DFT results

| crystal | symmetry | functional | heat of formation [eV/atom] |
|---|---|---|---|
| triclinic CrP2N5 | P1 | r2SCAN+rVV10 | -0.48 |
| K2NiP | P-6m2 | r2SCAN | -0.36 |
| triclinic AuSn2SiAs3 | P1 | r2SCAN+rVV10 | -0.08 |
| cubic CuV2S4 | F-43m | r2SCAN | -1.00 |